Computed values

According to DFT (PBEsol), ScIn3S6 (R3) has a computed VBM–CBM gap of 1.43 eV.
According to MS1, Zr2BiSb3 (Fmm2, No. 42) has a density of states within about 0.2 eV of the Fermi energy of 0.244 states/eV per atom.
According to r2SCAN+D3(BJ), Te3As4 (R-3m, No. 166) ([0001] axis strained uniaxially by -3%) (remark: doubtful: the k-mesh, or the interpolation on it, may be too coarse) has a density of states within about 0.4 eV of the Fermi energy of 0.176 states/eV per atom.
At the TM level, AuAs3O6 (P2/m, No. 10) shows a V/N of 13.1 Å^3/atom.